Simulation summary

[r²SCAN+rVV10] Cd6SSeTe4 (P3m1): atomic volume = 25.4 Å³ per atom
[optB88-vdW] TeSe2 (C2/m): softest optical mode frequency at q = 0 (negative if unstable) = -69.65 cm^-1
[DFT-r2SCAN] Zr2Pd2LiAg (Amm2): enthalpy of formation = -0.41 eV atom⁻¹
[DFT-PBEsol] ScHOSe (P21/m) (remark: without LO-TO splitting): maximum zone-center phonon frequency (no LO-TO splitting) = 3400 cm^-1
[DFT-PBEsol] Lu3RhNi2 (P4/mmm): atomic volume = 17.5 Å³ per atom
[DFT-HSE06] MgAu2SnSSe3 (Cm): calculated E_g = 0.68 eV
[PET-MAD-S 1.6 (machine-learned potential)] SrHgIn2Ge (I4mm) (remark: without LO-TO splitting): maximum zone-center phonon frequency (no LO-TO splitting) = 179 cm^-1
[HSE12s] Hf2Sn (I4/mcm): N(E) within ~0.2 eV of E_F = 0.268 states/eV per atom
[r²SCANh] B4PAs2Sb (R3m), -0.5% isotropic strain within the (11-20) plane: calculated smallest valence-to-conduction band gap at the same k-point = 2.426 eV, strain energy per atom = 0.801 meV atom⁻¹, average in-plane stress (tensile positive) = -1.828 GPa
[rVV10] InSbSe3 (Cmc21), -3% [100] uniaxial strain: atomic volume = 27.8 Å³ per atom
[SevenNet-l3i5 (machine-learned potential)] MnIr2 (Cmmm), +3.6% uniaxial strain along [010] (remark: without LO-TO splitting): maximum zone-center phonon frequency (no LO-TO splitting) = 262 cm^-1
[DFT-r2SCAN] AlIn3NPAs2 (Amm2): volumetric mass density = 5.222 g/cc, average nearest-neighbor distance ⟨d_NN⟩ = 2.360 Å, lattice constant a = 3.898 Å, cell parameter along the b axis = 8.119 Å, unit-cell edge length c = 11.38 Å, mean nearest-neighbour distance of Al = 2.169 Å
[PET-MAD-S 1.6 (machine-learned potential)] Ta2Al3Si (Fmmm): softest optical mode frequency at q = 0 (negative if unstable) = 34.55 cm^-1
[TM] Sc3PTe2 (I4/mmm): calculated E_g = 0.00 eV
[WC] LaCuAgGe2 (I-4m2): enthalpy of formation = -0.53 eV atom⁻¹
[rVV10] ZrW2S5Se (Cm), at 1.5 GPa (remark: without LO-TO splitting): maximum zone-center phonon frequency (no LO-TO splitting) = 409 cm^-1